Computed values

DFT-r2SCAN gives rhombohedral RbCu(CO<sub>3</sub>)<sub>2</sub> (space group R-3, #148) a net magnetization of 0.18 T. DFT-r2SCAN gives K4NaCd3F12 (space group Im-3m) a net magnetization of 0.036 T and a spin polarization at E<sub>F</sub> of -99 %. r2SCAN+U predicts that cubic copper nickel oxide (CuNi<sub>2</sub>O<sub>4</sub>) (space group Fd-3m, #227) has a net magnetization of 0.17 T and a spin polarization at E<sub>F</sub> of 100 %. DFT-r2SCAN predicts that trigonal intermetallic Ba<sub>6</sub>Rh<sub>2</sub>Pt (space group P-31m, #162) has a net magnetization of 0.029 T and a spin polarization at E<sub>F</sub> of -13 %. DFT-r2SCAN predicts that cubic intermetallic Sc<sub>4</sub>CoAl (space group F-43m, #216) has a net magnetization of 0.031 T and a spin polarization at E<sub>F</sub> of 20 %. r2SCAN+U gives monoclinic strontium copper palladium fluoride (SrCuPdF<sub>6</sub>) (space group C2, #5) a net magnetization of 0.26 T. DFT-r2SCAN gives orthorhombic intermetallic Ni<sub>3</sub>Pt (space group Pmm2, #25) a net magnetization of 0.66 T and a spin polarization at E<sub>F</sub> of -73 %. In the lab, Ni0.75Pt0.25 (alloy) shows a saturation moment per atom of 0.44 μB. r2SCAN+U predicts that trigonal lead uranium chloride (PbUCl<sub>6</sub>) (space group P-31c, #163) has a net magnetization of 0.092 T. r2SCAN+U gives Li2V6O13 (space group C2/m) a net magnetization of 0.30 T and a spin polarization at E<sub>F</sub> of 100 %. DFT-r2SCAN predicts that monoclinic scandium cobalt silicide (Sc<sub>2</sub>CoSi<sub>2</sub>) (space group C2/m, #12) has a net magnetization of 0.015 T and a spin polarization at E<sub>F</sub> of -28 %. r2SCAN+rVV10 predicts that orthorhombic potassium protactinium telluride (K<sub>2</sub>Pa<sub>2</sub>Te<sub>5</sub>) (space group Cmce, #64) has a net magnetization of 0.076 T. r2SCAN+U+rVV10 predicts that tetragonal cesium iron chloride (Cs<sub>3</sub>FeCl<sub>5</sub>) (space group I4/mcm, #140) has a net magnetization of 0.15 T.